Calculated properties

compound	space group	case	method	remark	formation enthalpy [eV]
monoclinic Zn6S5Se	Pm	neutral S vacancy (site 5 of 5), 24-atom cell, from the pure elements	PET-OMat-S (machine-learned potential)	-	3.6
tetragonal KLaFe2O6	P4/mmm	neutral La-on-K antisite defect, 40-atom cell, from the pure elements	WC	doubtful: it includes the strain energy of another functional's geometry	-6.3
orthorhombic Ta6NbMo	Cmmm	neutral Nb-on-Ta antisite defect (next to 8 Ta), 32-atom cell, from the pure elements	r²SCAN+SOC	doubtful: it includes the strain energy of another functional's geometry	0.0
monoclinic GaAlPSb	P2/m	neutral P-on-Sb antisite defect, 32-atom cell, from the pure elements	GGA-PBEsol	-	-0.8
monoclinic Rh6PtGa	C2/m	neutral Ga-on-Rh antisite defect (next to 2 Ga, 2 Pt and 8 Rh), 32-atom cell, from the pure elements	r2SCAN meta-GGA	-	-1.0
rhombohedral InGa3Al3N7	R3m	neutral Ga vacancy (site 1 of 3), 42-atom cell, from the pure elements	SevenNet-l3i5+D3(BJ) (machine-learned potential)	-	7.4
HfZr2Rh2NiAl3	Cm	neutral Hf-on-Rh antisite, 27-atom cell, from the pure elements	optB88-vdW	doubtful: it includes the strain energy of another functional's geometry	3.4
TiNbAl6	C2/m	neutral Al vacancy (next to 8 Al, 1 Nb and 3 Ti), 24-atom cell, from the pure elements	r2SCAN meta-GGA	-	2.9
rhombohedral RaWF6	R-3m	neutral interstitial Li atom, 24-atom cell, from the pure elements	r2SCAN meta-GGA	-	-0.7
rhombohedral Co3Cu3Te8	R-3m	neutral Co vacancy, 28-atom cell, from the pure elements	r2SCAN meta-GGA	-	1.4
Hf2ZrS4Te2	P3m1	neutral Hf-on-Zr antisite, 36-atom cell, from the pure elements	rVV10	-	0.1
orthorhombic Ca2ZnO3	Immm	neutral O vacancy (site 1 of 2), 30-atom cell, from the pure elements	GGA-PBEsol	-	5.5
ordered SnTe0.25S1.75	-	neutral Sn vacancy (next to 6 S) in a sheet, 36-atom cell, from the pure elements	HSE06 hybrid DFT	doubtful: it includes the strain energy of another functional's geometry	3.9
SnGe11	P31m	neutral Sn-on-Ge antisite (site 1 of 5), 36-atom cell, Ge-rich	HSE06 hybrid DFT	doubtful: it includes the strain energy of another functional's geometry	-0.2
orthorhombic K2CdSn	Cmcm	neutral Cd vacancy, 32-atom cell, from the pure elements	r²SCAN+D3(BJ)	-	1.4
tetragonal RuGa	P4/mmm	neutral Ru vacancy, under -1.5% of biaxial strain in the (001) plane, 32-atom cell, Ga-rich	GGA-PBEsol	-	0.1
trigonal Ta3V8Au	P3m1	neutral vanadium vacancy (site 3 of 4), 36-atom cell, from the pure elements	HSE06 hybrid DFT	doubtful: it includes the strain energy of another functional's geometry	2.8
monoclinic Pd3NiSn6	P2_1/c	neutral Sn vacancy (next to 1 Ni, 4 Pd and 4 Sn), 40-atom cell, from the pure elements	optPBE-vdW	doubtful: it includes the strain energy of another functional's geometry	1.0
tetragonal Ta8Pt	I4/mmm	neutral Ta vacancy (14-fold site), 27-atom cell, Ta-rich	rev-vdW-DF2	doubtful: it includes the strain energy of another functional's geometry	3.2
cubic W3Ag	Pm-3m	neutral Ag-on-W antisite defect, 32-atom cell, W-rich	MS2	doubtful: it includes the strain energy of another functional's geometry	-1.3
cubic MgSc3O	Pm-3m	neutral Mg-on-Sc antisite defect, 40-atom cell, from the pure elements	OFR2	doubtful: it includes the strain energy of another functional's geometry	1.0
monoclinic Ti3PtSi4	Pm	neutral Si vacancy (site 3 of 4), 32-atom cell, from the pure elements	vdW-DF	doubtful: it includes the strain energy of another functional's geometry	0.2
V2AlN	P63/mmc	neutral Al-on-V antisite, 32-atom cell, from the pure elements	r²SCAN+D3(BJ)-ATM	-	1.2
orthorhombic WAl3	Pmm2	neutral W-on-Al antisite defect (site 1 of 3), 32-atom cell, Al-rich	GGA-PBEsol	-	1.4
tetragonal CaCu2SiS4	I-42m	neutral interstitial Ar atom, 32-atom cell, from the pure elements	HSE06 hybrid DFT	doubtful: it includes the strain energy of another functional's geometry	3.2
orthorhombic YSO	Cmce	neutral interstitial Cu atom, 36-atom cell, from the pure elements	HSE06 hybrid DFT	doubtful: it includes the strain energy of another functional's geometry	3.4
rhombohedral Mg4RhPd2Ag	R-3m	neutral Mg-on-Ag antisite defect, 32-atom cell, from the pure elements	revTPSS	doubtful: it includes the strain energy of another functional's geometry	0.5
orthorhombic Hf4Ir3Cu	Pmm2	neutral Hf vacancy (next to 2 Hf and 7 Ir), 32-atom cell, from the pure elements	GGA-PBEsol	-	4.2
tetragonal Ca2Cu4GeAs3	P-4m2	neutral As vacancy (5-fold site), 30-atom cell, from the pure elements	HSE06 hybrid DFT	doubtful: it includes the strain energy of another functional's geometry	2.6
Ag10In3SnSb2	Pm	neutral In-on-Ag antisite (site 3 of 10), 32-atom cell, from the pure elements	SOGGA	doubtful: it includes the strain energy of another functional's geometry	0.1
monoclinic K2TlInO4	P2/m	neutral Tl vacancy, 32-atom cell, from the pure elements	r²SCAN+D3(BJ)-ATM	-	6.7
cubic SnPtGe	F-43m	neutral Ge vacancy, 24-atom cell, from the pure elements	HSE06 hybrid DFT	doubtful: it includes the strain energy of another functional's geometry	0.4